Computed values

OH-terminated amorphous SiO₂ (4.1 OH nm⁻²), reaction [C4H12NSi]* + Mo(MeCp)(CO)2(NO) → [C4H12NSi]Mo(MeCp)(CO)(NO)* + CO (Mo(MeCp)(CO)2(NO) = dicarbonyl(methylcyclopentadienyl)(nitrosyl)molybdenum) at a full inhibitor layer of bis(dimethylamino)dimethylsilane (bound by SiMe2(NMe2)2 + H* → SiC4H12N* + C2H7N; 2.1 per nm²), 1.45 nm² supercell, gas pressure 10 Pa by transition-state theory on optB88-vdW//r²SCAN+rVV10 (remark: not checked against measurements; an unconfirmed saddle; one patch of a glass that a learned potential made; the slab has a lower form; with estimated vibrations) → log10 of the rate constant of the reaction from the adsorbed state in s⁻¹ (250 °C) -5.7
OH-terminated amorphous HfO₂ (6.7 OH nm⁻²), reaction O-[C6H12BO2]* + Hf(NMe2)4 → O-Hf(NMe2)3* + [C6H12BO2]NMe2 (Hf(NMe2)4 = tetrakis(dimethylamido)hafnium) at a full inhibitor layer of pinacolborane (bound by HBpin + H* → BC6H12O2* + H2; 3.3 per nm²), 1.19 nm² supercell, gas pressure 10 Pa by transition-state theory on ωB97M-V//r²SCAN+rVV10 (remark: not checked against measurements; from a constrained structure, not a true saddle; one patch of a glass that a learned potential made; with estimated vibrations) → log10 of the rate constant of the reaction from the adsorbed state in s⁻¹ (250 °C) -53.3
clean (111) surface of copper, reaction Ru(tmm)(CO)3 → Ru(tmm)(CO)2* + CO* (Ru(tmm)(CO)3 = tricarbonyl(trimethylenemethane)ruthenium) at a full inhibitor layer of butanoic acid (bound by nPrCOOH → C4H7O2* + ½ H2; 6.1 per nm²), 1.48 nm² supercell, gas pressure 10 Pa by transition-state theory on rev-vdW-DF2//r²SCAN+rVV10 (remark: not checked against measurements; a higher saddle may lie on the way; a surface atom is drawn up, over an unknown barrier; an unconfirmed saddle; the inhibitors move aside, over an unknown barrier; with estimated vibrations) → log10 of the rate constant of the reaction from the adsorbed state in s⁻¹ (250 °C) -14.9
pristine (100) surface of TiN, reaction Cu(dmap)2 → C10H23CuN2O2* + H* (by C-H scission, with the H going to the surface's N; Cu(dmap)2 = bis(1-dimethylamino-2-propoxo)copper), 1.78 nm² supercell, gas pressure 10 Pa by transition-state theory on rev-vdW-DF2//r²SCAN+rVV10 (remark: this method missed its lab check on sticking probabilities; the adsorbed molecule has a nearly broken bond; with estimated vibrations) → log10 of the rate constant of the reaction from the adsorbed state in s⁻¹ (250 °C) 0.1
clean (110) surface of tungsten, reaction Si2Cl6 → Si2Cl5* + Cl* at a full inhibitor layer of butanethiol (bound by BuSH → C4H9S* + ½ H2; 6.1 per nm²), 1.48 nm² supercell, gas pressure 10 Pa by transition-state theory on optB88-vdW//r²SCAN+rVV10 (remark: not checked against measurements; from a constrained structure, not a true saddle; the inhibitors move aside, over an unknown barrier; with estimated vibrations) → log10 of the rate constant of the reaction from the adsorbed state in s⁻¹ (400 °C) -41.7
bare Ru(0001), reaction [C2H5S]* + Ru(tmm)(CO)3 → [C2H5S]Ru(tmm)(CO)2* + CO (Ru(tmm)(CO)3 = tricarbonyl(trimethylenemethane)ruthenium) at a full inhibitor layer of diethyl sulfide (bound by Et2S → C2H5S* + C2H5*; 2.5 per nm²), 1.57 nm² cell, gas at 10 Pa by transition-state theory on rev-vdW-DF2//r²SCAN+rVV10 (remark: not checked against measurements; an unconfirmed saddle; with estimated vibrations) → log10 of the rate constant of the reaction from the adsorbed state in s⁻¹ (250 °C) 0.9